DFT results

According to MACE-MPA-0 (machine-learned potential), Ga<sub>3</sub>AlN<sub>3</sub>As (space group Cm) has a formation enthalpy of -0.41 eV/atom.

According to PBE+U, BiMnSr<sub>2</sub>O<sub>6</sub> (space group Fm-3m) has a formation enthalpy of -2.30 eV/atom.

At the revPBE level, NbTi<sub>3</sub>Li<sub>2</sub>O<sub>8</sub> (space group R-3m) (remark: doubtful: it includes the strain energy of another functional's geometry) shows a formation enthalpy of -2.66 eV/atom.

According to GGA-PBEsol, GaIn<sub>5</sub>N<sub>6</sub> (space group Cm) (remark: doubtful: it includes the strain energy of another functional's geometry) has a formation enthalpy of -0.10 eV/atom.